First-principles data

Q: What does DFT (LDA) give for As incorporated on the S sublattice (next to 1 Cd and 3 Hg) in ordered Cd$_{0.5}$Hg$_{0.5}$S (space group P3m1, trigonal) (1 in 18) (remark: doubtful)?
A: The total spin moment per cell is 0.499 μB and the highest spin magnetic moment among all atomic sites is 0.072 μB.

Q: What does rev-vdW-DF2 give for a neutral missing Mo atom (site 3 of 3) in ordered W$_{0.25}$Mo$_{0.75}$Te$_{2}$ (space group Pmm2, orthorhombic) (24-atom cell) (remark: doubtful)?
A: The total spin moment per cell is 0.334 μB and the highest spin magnetic moment among all atomic sites is 0.064 μB.

Q: What does DFT-PBE give for a neutral missing Sn atom in vacancy-ordered double perovskite rubidium hexabromostannate (space group Fm-3m, cubic) (36-atom cell) (remark: doubtful: the cell's symmetry or starting geometry may have kept it from a lower structure)?
A: The total spin moment per cell is 4.002 μB and the highest spin magnetic moment among all atomic sites is 0.433 μB.

Q: What does rVV10 give for C incorporated on the N sublattice in silver nitrite (space group Imm2, orthorhombic) (1 in 8)?
A: The total spin moment per cell is 1 μB and the highest spin magnetic moment among all atomic sites is 0.083 μB.

Q: What does DFT-PBEsol give for Sb incorporated on the Te sublattice (site 4 of 4) in a sheet of Ga$_{3}$Te$_{2}$Se (8.33% Sb) (remark: doubtful)?
A: The total spin moment per cell is 0.500 μB and the highest spin magnetic moment among all atomic sites is 0.063 μB.

Q: What does r2SCAN+D3(BJ)-ATM give for Sc substituting for Mo in W3MoS8 (space group P-6m2) (1 in 4) (remark: doubtful: the moment doesn't fit the electron count, so bands are partly filled on this k-mesh)?
A: The total spin moment per cell is 1.982 μB and the highest spin magnetic moment among all atomic sites is 0.336 μB.

Q: What does DFT-PBE give for Na incorporated on the Ca sublattice in calcium oxide (space group I4/mmm, tetragonal) (under +3% of biaxial strain in the (001) plane, 1 in 16) (remark: doubtful)?
A: The total spin moment per cell is 0.438 μB and the highest spin magnetic moment among all atomic sites is 0.051 μB.

Q: What does DFT-r2SCAN give for a neutral Si vacancy (site 2 of 2) in GeSi5N8 (space group I-4) (28-atom cell)?
A: The total spin moment per cell is 4 μB.

Q: What does DFT-PBEsol give for B substituting for Ge in Th2SiGeO8 (space group I-4m2) (1 in 4)?
A: The total spin moment per cell is 1 μB and the highest spin magnetic moment among all atomic sites is 0.152 μB.

Task: estimate the DFT-r2SCAN result for W substituting for Nb in InNbO4 (space group P2/c) (1 in 4).
Answer: total spin moment per cell 1 μB and highest spin magnetic moment among all atomic sites 0.671 μB

Q: What does DFT-r2SCAN give for a neutral Sc vacancy (site 3 of 3) in Sc3InAlN5 (space group R3m) (30-atom cell) (remark: doubtful: the moment doesn't fit the electron count, so bands are partly filled on this k-mesh)?
A: The total spin moment per cell is 0.751 μB and the highest spin magnetic moment among all atomic sites is 0.087 μB.

Task: estimate the DFT-PBEsol result for Zn incorporated on the Ga sublattice in LiGaSSe (space group Pmn2$_{1}$, orthorhombic) (1 in 8) (remark: doubtful: the moment doesn't fit the electron count, so bands are partly filled on this k-mesh).
Answer: total spin moment per cell 0.533 μB and highest spin magnetic moment among all atomic sites 0.083 μB

Task: estimate the DFT (LDA) result for N incorporated on the O sublattice in stishovite (silica) (6.25% N).
Answer: total spin moment per cell 0.999 μB

Task: estimate the DFT-r2SCAN result for P incorporated on the S sublattice (site 1 of 3) in ordered WS$_{1.5}$Se$_{0.5}$ (space group P3m1, trigonal) (16.7% P) (remark: doubtful: the moment doesn't fit the electron count, so bands are partly filled on this k-mesh).
Answer: total spin moment per cell 0.610 μB and highest spin magnetic moment among all atomic sites 0.275 μB

Task: estimate the DFT-PBE result for Ge incorporated on the Al sublattice in a sheet of AlPN$_{2}$ (12.5% Ge) (remark: doubtful).
Answer: total spin moment per cell 0.110 μB and highest spin magnetic moment among all atomic sites 0.006 μB

Task: estimate the DFT (LDA) result for C incorporated on the N sublattice (site 2 of 2) in β-silicon nitride (1 in 16) (remark: doubtful).
Answer: total spin moment per cell 0.500 μB and highest spin magnetic moment among all atomic sites 0.328 μB

Task: estimate the DFT (LDA) result for Hg incorporated on the Ga sublattice in ScGaO$_{3}$ (space group R3c, rhombohedral) (1 in 8).
Answer: total spin moment per cell 1 μB and highest spin magnetic moment among all atomic sites 0.120 μB

Task: estimate the DFT-PBEsol result for As substituting for Si in ScVSi2S2 (space group P4mm) (1 in 8) (remark: doubtful).
Answer: total spin moment per cell 0.285 μB

Q: What does DFT-PBE give for a neutral Ta vacancy in TaNbO5 (space group Pm) (28-atom cell) (remark: doubtful: the moment doesn't fit the electron count, so bands are partly filled on this k-mesh)?
A: The total spin moment per cell is 4.592 μB and the highest spin magnetic moment among all atomic sites is 0.871 μB.

Q: What does DFT-PBEsol give for Cu incorporated on the Zn sublattice in a sheet of zinc thiogallate (1 in 4) (remark: doubtful: the moment doesn't fit the electron count, so bands are partly filled on this k-mesh)?
A: The total spin moment per cell is 0.778 μB and the highest spin magnetic moment among all atomic sites is 0.260 μB.

Task: estimate the DFT-PBEsol result for P incorporated on the S sublattice in MgCdSSe (space group R3m, rhombohedral) (1 in 7).
Answer: total spin moment per cell 0.999 μB and highest spin magnetic moment among all atomic sites 0.246 μB

Q: What does vdW-DF-cx give for a neutral O vacancy (site 6 of 6) in Pb3ZrTi2O9 (space group P4mm) (30-atom cell)?
A: The total spin moment per cell is 0.051 μB and the highest spin magnetic moment among all atomic sites is 0.030 μB.

Task: estimate the DFT-PBEsol result for In incorporated on the Zn sublattice (next to 3 S and 1 Te) in ordered ZnS$_{0.5}$Te$_{0.5}$ (space group R3m, rhombohedral) (1 in 14) (remark: doubtful).
Answer: total spin moment per cell 0.926 μB

Q: What does PBE0 give for Ge incorporated on the Al sublattice in MgScAlO$_{4}$ (space group R3m, rhombohedral) (under +0.5% of biaxial strain in the (0001) plane (on the ordered crystal's own axes), 1 in 4) (remark: doubtful)?
A: The total spin moment per cell is 0.500 μB and the highest spin magnetic moment among all atomic sites is 0.155 μB.

Q: What does LDA (VWN) give for a neutral missing Mg atom in ordered Mg$_{0.5}$Zn$_{0.5}$O (space group R-3m, rhombohedral) (28-atom cell) (remark: doubtful: the moment doesn't fit the electron count, so bands are partly filled on this k-mesh)?
A: The total spin moment per cell is 1.777 μB and the highest spin magnetic moment among all atomic sites is 0.139 μB.

Task: estimate the DFT-PBEsol result for a neutral missing Si atom (site 1 of 5) in SnSi$_{5}$C$_{6}$ (space group P3m1, trigonal) (48-atom cell).
Answer: total spin moment per cell 0.089 μB and highest spin magnetic moment among all atomic sites 0.093 μB

Q: What does DFT-r2SCAN give for a neutral missing W atom (site 1 of 2) in MgZnW$_{2}$O$_{8}$ (space group P2, monoclinic) (24-atom cell)?
A: The total spin moment per cell is 6 μB and the highest spin magnetic moment among all atomic sites is 0.714 μB.

Q: What does DFT (LDA) give for a neutral missing N atom (site 3 of 6) in ZnAl$_{6}$SnN$_{8}$ (space group Pm, monoclinic) (32-atom cell) (remark: doubtful: the moment doesn't fit the electron count, so bands are partly filled on this k-mesh)?
A: The total spin moment per cell is 0.523 μB and the highest spin magnetic moment among all atomic sites is 0.140 μB.

Task: estimate the DFT-PBEsol result for a neutral missing N atom in zinc-blende gallium nitride (32-atom cell) (remark: doubtful).
Answer: total spin moment per cell 0.103 μB and highest spin magnetic moment among all atomic sites 0.005 μB

Q: What does DFT (LDA) give for a neutral K vacancy in K2NaAlF6 (space group Fm-3m) (40-atom cell)?
A: The total spin moment per cell is 0.974 μB and the highest spin magnetic moment among all atomic sites is 0.044 μB.

Q: What does AM05 give for a neutral missing Zn atom in zinc metasilicate (space group C2/m, monoclinic) (30-atom cell)?
A: The total spin moment per cell is 2 μB and the highest spin magnetic moment among all atomic sites is 0.275 μB.

Q: What does PBE+D3 give for Ge incorporated on the Ga sublattice (next to 1 Ga and 3 S) in GaAlSeS (space group P3m1, trigonal) (1 in 8) (remark: doubtful: the moment doesn't fit the electron count, so bands are partly filled on this k-mesh)?
A: The total spin moment per cell is 0.556 μB and the highest spin magnetic moment among all atomic sites is 0.086 μB.